Simulation summary

r2SCAN predicts that (10-10) cleavage with C occupying interstitial sites on the fracture plane in hexagonal TaN (tantalum(III) nitride) in P-6m2 (WC-type lattice, C density 2.95 nm⁻² or 1 in 4 primitive plane cells, charge-neutral cell, cut between atomic layers 1.70 Å apart, exposing N on one side and Ta on the other) (remark: not checked against measurements; r2SCAN probably overstates the clean faces' magnetism; the clean faces are a reconstruction, which may need heat to form) has a change in relaxed work of separation per C atom (bulk-to-surface segregation energy, negative if embrittling) of -2.68 eV, a relative change in relaxed work of separation with respect to the pure crystal of -30.4 % and a relaxed cleavage energy (sum over both faces) of 2.90 J m-2.